crystal	space group	theory	remark	result
As1 O4 V1	Cmcm	HSE06	-	maximum atomic magnetic moment μ_max 1.51 Bohr magnetons; saturation magnetic polarisation Js 0.00 T; energy of the lowest non-ferromagnetic order relative to the ferromagnetic state -21 meV per magnetic atom
Ir4 Ti5	P-3m1	r²SCAN	the magnetic order is undecided	maximum atomic magnetic moment μ_max 0.31 Bohr magnetons; saturation magnetic polarisation Js 0.06 T; absolute value of the spin polarization at EF 59 %; energy of the lowest non-ferromagnetic order relative to the ferromagnetic state 0.0 meV per magnetic atom
Y6Co2Zn	Immm	r²SCAN	the magnetic order is undecided	maximum atomic magnetic moment μ_max 1.21 Bohr magnetons; saturation magnetic polarisation Js 0.00 T; absolute value of the spin polarization at EF 0.00 %; energy of the lowest non-ferromagnetic order relative to the ferromagnetic state -2 meV per magnetic atom
manganese(II) molybdate	R-3	r²SCAN+U+rVV10	-	maximum atomic magnetic moment μ_max 4.17 Bohr magnetons; saturation magnetic polarisation Js 0.00 T; energy of the lowest non-ferromagnetic order relative to the ferromagnetic state -53 meV per magnetic atom
Co1 Mn1 O2	I-42d	r²SCAN+U	-	maximum atomic magnetic moment μ_max 3.99 Bohr magnetons; saturation magnetic polarisation Js 0.47 T; energy of the lowest non-ferromagnetic order relative to the ferromagnetic state -151 meV per magnetic atom
Ni1 O2 Zn1	R-3m	HSE06	-	maximum atomic magnetic moment μ_max 1.70 Bohr magnetons; saturation magnetic polarisation Js 0.00 T; energy of the lowest non-ferromagnetic order relative to the ferromagnetic state -5 meV per magnetic atom
Fe4 Si1	R-3m	r²SCAN	-	maximum atomic magnetic moment μ_max 2.60 Bohr magnetons; saturation magnetic polarisation Js 1.99 T; absolute value of the spin polarization at EF 22 %; energy of the lowest non-ferromagnetic order relative to the ferromagnetic state 111 meV per magnetic atom
Cd2 Pt5 U1	P4/mmm	r²SCAN	-	maximum atomic magnetic moment μ_max 1.81 Bohr magnetons; saturation magnetic polarisation Js 0.00 T; absolute value of the spin polarization at EF 0.00 %; energy of the lowest non-ferromagnetic order relative to the ferromagnetic state -6 meV per magnetic atom
Co3Si	P63/mmc	r²SCAN	-	maximum atomic magnetic moment μ_max 1.43 Bohr magnetons; saturation magnetic polarisation Js 1.09 T; absolute value of the spin polarization at EF 28 %; energy of the lowest non-ferromagnetic order relative to the ferromagnetic state 15 meV per magnetic atom
Hf3 Sr2 Zn7	P-3m1	r²SCAN+rVV10	the magnetic order is undecided	maximum atomic magnetic moment μ_max 0.07 Bohr magnetons; saturation magnetic polarisation Js 0.01 T; absolute value of the spin polarization at EF 5 %
Ba2 Cu1 O6 Ru1	P6₃/mmc	r²SCAN	-	maximum atomic magnetic moment μ_max 1.28 Bohr magnetons; saturation magnetic polarisation Js 0.00 T
Bi1 Ce15 O32	Im-3m	r²SCAN	the magnetic order is undecided	maximum atomic magnetic moment μ_max 0.12 Bohr magnetons; saturation magnetic polarisation Js 0.02 T
As6 Co20 Cs1	P-3m1	r²SCAN	-	maximum atomic magnetic moment μ_max 1.92 Bohr magnetons; saturation magnetic polarisation Js 1.10 T; absolute value of the spin polarization at EF 68 %; energy of the lowest non-ferromagnetic order relative to the ferromagnetic state 51 meV per magnetic atom
Cu5 F2 Li1 Na4 O6	P2₁/m	r²SCAN	the magnetic order is undecided	maximum atomic magnetic moment μ_max 0.60 Bohr magnetons; saturation magnetic polarisation Js 0.11 T; absolute value of the spin polarization at EF 76 %; energy of the lowest non-ferromagnetic order relative to the ferromagnetic state -1 meV per magnetic atom
Mg2Ni2Ta2O9	P-3c1	r²SCAN+U	-	maximum atomic magnetic moment μ_max 1.69 Bohr magnetons; saturation magnetic polarisation Js 0.00 T; energy of the lowest non-ferromagnetic order relative to the ferromagnetic state -1 meV per magnetic atom
In16 Ir1 Sb16	I-43m	r²SCAN+rVV10	the magnetic order is undecided	maximum atomic magnetic moment μ_max 0.66 Bohr magnetons; saturation magnetic polarisation Js 0.01 T; absolute value of the spin polarization at EF 93 %
Lu3 O24 P1 Ti1 V7	P1	HSE06	-	maximum atomic magnetic moment μ_max 0.74 Bohr magnetons; saturation magnetic polarisation Js 0.00 T; energy of the lowest non-ferromagnetic order relative to the ferromagnetic state -4 meV per magnetic atom
Pt3 Ru2 V4	I4/mmm	r²SCAN	-	maximum atomic magnetic moment μ_max 0.94 Bohr magnetons; saturation magnetic polarisation Js 0.02 T; absolute value of the spin polarization at EF 1 %; energy of the lowest non-ferromagnetic order relative to the ferromagnetic state -12 meV per magnetic atom
BaSr5Fe2Ga2O12	Amm2	r²SCAN+U	-	maximum atomic magnetic moment μ_max 3.75 Bohr magnetons; saturation magnetic polarisation Js 0.00 T; energy of the lowest non-ferromagnetic order relative to the ferromagnetic state -43 meV per magnetic atom
BaLa2Sb2	P4/mbm	r²SCAN	-	maximum atomic magnetic moment μ_max 0.16 Bohr magnetons; saturation magnetic polarisation Js 0.00 T; absolute value of the spin polarization at EF 0.00 %; energy of the lowest non-ferromagnetic order relative to the ferromagnetic state -20 meV per magnetic atom
O1 Sc3	P-3m1	SCAN	the magnetic order is undecided	maximum atomic magnetic moment μ_max 0.44 Bohr magnetons; saturation magnetic polarisation Js 0.11 T; absolute value of the spin polarization at EF 1 %; energy of the lowest non-ferromagnetic order relative to the ferromagnetic state -3 meV per magnetic atom
S1 Se1 Zr4	P4mm	r²SCAN	the magnetic order is undecided	maximum atomic magnetic moment μ_max 0.28 Bohr magnetons; saturation magnetic polarisation Js 0.00 T; absolute value of the spin polarization at EF 0.00 %; energy of the lowest non-ferromagnetic order relative to the ferromagnetic state -1 meV per magnetic atom
Al3 Cu1 Sm1	P4/nmm	r²SCAN	4f moments left out	maximum atomic magnetic moment μ_max 0.13 Bohr magnetons; saturation magnetic polarisation Js 0.01 T; absolute value of the spin polarization at EF 3 %; energy of the lowest non-ferromagnetic order relative to the ferromagnetic state 36 meV per magnetic atom
Rh2TiIn	P4/mmm	r²SCAN	the magnetic order is undecided	maximum atomic magnetic moment μ_max 0.33 Bohr magnetons; saturation magnetic polarisation Js 0.00 T; absolute value of the spin polarization at EF 0.00 %; energy of the lowest non-ferromagnetic order relative to the ferromagnetic state -3 meV per magnetic atom